Calculated properties

r2SCAN+SOC gives free carriers (electrons) in AsPO5 in P2_12_12_1, orthorhombic a maximum S²σ/τ at 300 K of 3.0 ×10¹⁰ W/(m K² s), a maximum S²σ/τ at 600 K of 8.1 ×10¹⁰ W/(m K² s) and a maximum S²σ/τ at 900 K of 14 ×10¹⁰ W/(m K² s). HSE06+SOC predicts that p-type carriers in La4N2Te2S in C2/m, monoclinic has a maximum power factor per unit relaxation time (PF/τ) for Seebeck magnitudes ≥ 100 μV/K at 300 K of 5.3 ×10¹⁰ W/(m K² s). r2SCAN+SOC predicts that free carriers (electrons) in Sr2TeF2 in I4/mmm, tetragonal has a maximum S²σ/τ at 300 K of 12 ×10¹⁰ W/(m K² s), a maximum S²σ/τ at 600 K of 26 ×10¹⁰ W/(m K² s) and a maximum S²σ/τ at 900 K of 41 ×10¹⁰ W/(m K² s). HSE06+SOC gives p-type carriers in SnZrS3 in Pnma, orthorhombic a maximum S²σ/τ at 300 K of 5.4 ×10¹⁰ W/(m K² s), a maximum S²σ/τ at 600 K of 12 ×10¹⁰ W/(m K² s) and a maximum S²σ/τ at 900 K of 17 ×10¹⁰ W/(m K² s).